Simulation summary

r2SCAN+U+rVV10 run on chromous bromide (I41/a) finished: total magnetic moment per atom = 0.0 μB per atom
r2SCAN+rVV10 run on Na4IrO4 (I4/m) finished: total magnetic moment per atom = 0.0 μB per atom
PBEsol run on iron(III) oxyfluoride (Pmn21) finished: total magnetic moment per atom = 0.0 μB per atom
r2SCAN run on chalcopyrite manganese germanium diarsenide finished: total magnetic moment per atom = 0.0 μB per atom